Calculated properties

gas-phase reaction C6H5NH2 + cyclo[OSiH2OSiH2OSiH2] → C6H5NHSiH2OSiH2OSiH2OH, second reactant: a molecular model of a siloxane ring of three Si; surface modeled: silica by ωB97X-D3(BJ) -> q(Si) at the reaction center of the product molecule (Hirshfeld) 0.46 e
gas-phase reaction CH3CH2SH + Si(O)(OSiH3)2 → Si(OH)(OSiH3)2(SCH2CH3), second reactant: a molecular model of a silanone, which is an Si=O; surface modeled: silica by ωB97X-D3(BJ) -> q(Si) at the reaction center of the product molecule (Hirshfeld) 0.50 e
gas-phase reaction HN(CH3)2 + cyclo[CH2SiH2CH2SiH2] → CH3N(CH3)SiH2CH2SiH2CH3, second reactant: a molecular model of a carbosilane ring of two Si; surface modeled: a low-k organosilicate by ωB97X-D3(BJ) -> q(Si) at the reaction center of the product molecule (Hirshfeld) 0.35 e
gas-phase reaction CH3CH2SH + cyclo[OSiH2OSiH2OSiH2] → CH3CH2SSiH2OSiH2OSiH2OH, second reactant: a molecular model of a siloxane ring of three Si; surface modeled: silica by ωB97X-D3(BJ) -> q(Si) at the reaction center of the product molecule (Hirshfeld) 0.39 e
gas-phase reaction HF + Si(O)(OSiH3)2 → SiF(OH)(OSiH3)2, second reactant: a molecular model of a silanone, which is an Si=O; surface modeled: silica by ωB97X-D3(BJ) -> q(Si) at the reaction center of the product molecule (Hirshfeld) 0.62 e